WC run on PbSnTe₂ (R3m) finished: theoretical E_gap = 0.37 eV
M05-2X run on β-yttrium pyrosilicate (C2/m), +1.5% biaxial strain in the (100) plane, other dimensions held finished: theoretical E_gap = 9.48 eV
DFT (r2SCAN) run on CdGaBiTe (R3m), on the lattice of CdAlBiTe finished: theoretical E_gap = 0.00 eV
DD-RSH-CAM+SOC run on CaZrN2 (R-3m) finished: theoretical E_gap = 1.51 eV
hybrid DFT (HSE06) run on Ga₅N₂As₃ (Imm2) finished: theoretical E_gap = 0.00 eV
RS-DDH run on KNaMg₂P₂ (P4mm) finished: theoretical E_gap = 2.46 eV
DSH run on NaAlS2 (I-4m2) finished: theoretical E_gap = 4.27 eV
LDA (VWN) run on 2H-tungsten disulfide finished: theoretical E_gap = 0.93 eV [expt.: band gap = 1.35 eV (2H, bulk)]
hybrid DFT (HSE06) run on Zr₂VC₂N (P-3m1) finished: theoretical E_gap = 0.00 eV
HSEsol run on AgAl5 (Pmmm) finished: theoretical E_gap = 0.00 eV
HSEsol run on Ba₄As₂HBr (R-3m) finished: theoretical E_gap = 1.84 eV
hybrid DFT (HSE06) run on CaBi₂O₆ (P-31m), +0.5% biaxial strain in the (0001) plane finished: theoretical E_gap = 2.72 eV
hybrid DFT (HSE06) run on Na₃In₂GaO₆ (P-31m), -1% uniaxial strain along [0001] finished: theoretical E_gap = 3.85 eV
DFT (r2SCAN) run on IrAgCu3 (Cm), +3.6% biaxial strain in the (001) plane finished: theoretical E_gap = 0.00 eV
DFT (r2SCAN) run on AgCuCdSnSe₂S₂ (P1) finished: theoretical E_gap = 0.23 eV
HSE12 run on TiTaAl₄ (Amm2) finished: theoretical E_gap = 0.00 eV